{"compound": "α-cristobalite SiO2(101) with 4.9 single silanols per nm²", "system": "reaction Hf-O-H* + Zr(NMe2)4 → Hf-O-Zr(NMe2)3* + HNMe2 (next cycle's ligand exchange; following O-H* + HfCl4 → O-HfCl3* + HCl and then O-HfCl3* + H2O → O-HfCl2(OH)* + HCl and then O-HfCl2(OH)* + H2O → O-HfCl(OH)2* + HCl and then O-HfCl(OH)2* + H2O → O-Hf(OH)3* + HCl; the grafted Hf is bonded to one O and one OH of the surface), 1.63 nm² cell", "method": "r²SCAN+rVV10", "net charge of the reacting Zr atom from Bader analysis of the transition state [e]": 2.45, "net charge of the reacting N atom from Bader analysis of the transition state [e]": -1.24}
{"compound": "clean (1̄11)-oriented slab of monoclinic ZrO₂", "system": "ligand transfer O* + SO2Cl2 → O-SO2Cl* + Cl*, which hands Cl to a top Zr atom (originally bonded to 6 O), 1.33 nm² surface cell", "method": "r²SCAN+rVV10", "Bader charge of the reacting Zr atom in the activated complex [e]": 2.66, "Bader charge of the reacting O atom in the activated complex [e]": -1.20, "Bader charge of the reacting S atom in the activated complex [e]": 2.90, "Bader charge of the reacting Cl atom in the activated complex [e]": -0.23}